Simulation summary

Q: What does DFT-PBEsol give for a 5-atom Mg cluster on W(110) (lowest form found, unreacted with the surface) (remark: the same calculation in r2SCAN+rVV10 missed its lab check)?
A: The E_b/n relative to isolated adatoms (positive = attractive) is 0.09 eV, the energy required to detach a single atom from the cluster onto the bare surface as an isolated adatom is 0.18 eV, the energy per atom relative to the bulk metal is -0.65 eV, the average binding energy per atom of the supported cluster, free-atom reference (positive = bound) is 2.36 eV and the binding energy relative to separate adsorbed clusters of 3 and 2 atoms (positive if bound) is 0.25 eV.

Task: estimate the r2SCAN+rVV10 result for an unsupported 3-cation-layer (111) slab cleaved from ferroelectric o-HfO2 (Pca21) (polar axis c, with 1 × (F⁻ added on the positive face and O replaced by F on the negative face) per 45 Å² cell) (remark: not checked against measurements).
Answer: polar displacement at the film center normalized to the bulk value (along the bulk polar direction) 100 %, modulus of the in-plane polar displacement u_IP (cations relative to anions, slab centre) 0.221 angstrom and cation off-centering with respect to the anion sublattice in the middle of the film, toward the positive face 0.184 angstrom

Task: estimate the rev-vdW-DF2 result for the reaction CH3O* → HCHO* + H* on Si-terminated IrSi(011) (axes b < a < c) (remark: this method missed its lab check).
Answer: energy barrier for the surface reaction from the adsorbed initial state 1.25 eV

Task: estimate the DFT-r2SCAN result for an In atom (bonded to 6 O; 3.91 Å from the defect) at interstitial H (charge -1; as H on metal; nearest metals In at 1.9 Å, In at 2.1 Å, In at 2.9 Å, In at 3.2 Å and In at 3.7 Å) in amorphous multicomponent oxide with In, Ga and Zn cations in a mole ratio of 3:1:1 (remark: such values missed their lab check, which had only other elements; a learned potential made the glass; usually not the lowest form at this charge; includes a lasting rearrangement of the glass; the sign means little, as η is near 1).
Answer: ¹¹⁵In nuclear quadrupole coupling constant (C_Q) 136 MHz and η_Q 0.95

Q: What does DFT-PBEsol give for Be-Ge co-doped wurtzite AlN with 12.5% Be and 12.5% Ge on the cation sites (stress-free, one quasi-random Al36Be6Ge6N48 cell)?
A: The stiffened longitudinal acoustic velocity along c is 10.14 km s⁻¹.

Task: estimate the scalar-relativistic r2SCAN result for the copper–palladium neutral-atom pair in isolation (lowest electronic state found, spin-unrestricted).
Answer: number of spin-up minus spin-down electrons with the atoms 0.7 Å apart 1, number of spin-up minus spin-down electrons with the atoms 0.8 Å apart 1, number of spin-up minus spin-down electrons with the atoms 0.9 Å apart 1, number of spin-up minus spin-down electrons with the atoms 1 Å apart 1, number of spin-up minus spin-down electrons with the atoms 1.1 Å apart 1 and number of spin-up minus spin-down electrons with the atoms 1.2 Å apart 1

Task: estimate the DFT (LDA) result for Mg/Ta co-substituted AlN in the layered hexagonal phase, kept flat, with cation-site fractions of 25% and 12.5%, respectively (clamped to the wurtzite phase's (0001) plane at +2% biaxial strain, one quasi-random Al30Mg12Ta6N48 cell) (remark: not checked against measurements).
Answer: lattice constant a 3.265 angstrom and c-axis lattice constant 4.323 angstrom

Task: estimate the DFT-r2SCAN result for Ta(i) migration in WSi2 (tungsten disilicide) (space group I4/mmm, tetragonal).
Answer: magnetic moment of Ta in the lowest-energy state 0.0 Bohr magnetons, ΔV_rel (ground state) 30.9 Å^3, d_min(Ta-Si) in the lowest-energy configuration 2.49 angstrom and d_min(Ta-W) in the lowest-energy configuration 3.22 angstrom

Task: estimate the ωB97M-V//ωB97X-D3(BJ) result for the electron-induced ion-pair dissociation of gaseous NiCl2(NH3) into NH3⁺ and NiCl2⁻ (remark: not checked against measurements).
Answer: thermochemical reaction threshold ΔE(0 K) 8.35 eV

Q: What does scalar-relativistic CCSD(T) give for the yttrium–cadmium neutral-atom pair in isolation (lowest electronic state found, head-on collision, by centre-of-mass energy) (remark: not checked against measurements)?
A: The closest-approach distance at 3000 eV is 0.4844 angstrom.

Q: What does r2SCAN+rVV10 give for the added Hf atom (originally bonded to 6 F) carrying 1 NH3 on HfF4(100) with one added HfF4 unit (1.52 nm² cell)?
A: The Bader charge q of the hafnium atom is 2.85 e, the Q_Bader(ligands, total) is 0.14 e, the outward movement of the Hf atom is -0.08 angstrom, the length of the shortest bond between Hf and a surface atom is 1.97 angstrom and the number of bonds still linking the Hf atom to the surface is 4.

Task: estimate the r2SCAN+rVV10 result for the etch step (*Si)GeH2Cl + HCl(g) → *SiH + GeH2Cl2(g) (HCl breaking the last Ge-Si back bond) on H-terminated Si(111) (one H per surface Si atom) (1.15 nm² cell).
Answer: Ge-Cl distance at the transition state (a bond that the reaction forms) 2.76 Å, Si-H distance at the transition state (a bond that the reaction forms) 1.72 Å, chlorine–hydrogen separation in the transition state for the bond that breaks 1.89 angstrom, germanium–silicon separation in the transition state for the bond that breaks 2.75 angstrom and lower limit on the imaginary-mode frequency ν_i at the saddle point 585 cm⁻¹

Task: estimate the PBE0-D3(BJ)//ωB97X-D3(BJ) result for dissociative electron capture by gaseous InFCl to give InF⁻ and atomic chlorine (remark: not checked against measurements).
Answer: thermochemical reaction threshold ΔE(0 K) 1.51 eV

Task: estimate the r2SCAN-D4/SMD//B3LYP-D4 result for the reaction of Hf(OH)3(OHfF(OH)2) with HCl in water to yield HfFCl(OH)2 and Hf(OH)4 (undissociated molecules at 1 mol/L in pure water, no explicit solvent) (remark: checked against only a few measurements).
Answer: ΔG_rxn at 25 °C -29.2 kJ mol⁻¹

Task: estimate the PBEsol (partly with r2SCAN force constants) + T-matrix and Boltzmann transport result for a vacancy on N's site in wurtzite InN (space group P63mc) (charge +3, no free-carrier scattering, 1e20 defects/cm³, 300 K, relaxation-time approximation) (remark: the same calculation in r2SCAN missed its lab check on dopants that give free carriers; the defect's scattering is probably a little low; the host's gap nearly or wholly closes in this functional; a lower structure may have been missed; this charge state may not be the stable one).
Answer: frequency below which phonons contribute 50% of κ_L 1.5 THz and Λ_ph at 50% cumulative κ_ph 120 nm

Q: What does RPBE//rev-vdW-DF2 give for Si-terminated HfSi(210) (lattice constants b < c < a) with adsorbed CCHC (remark: the same calculation in rev-vdW-DF2 missed its lab check)?
A: The formation energy referenced to gas-phase CH4 and H2 is 5.09 eV.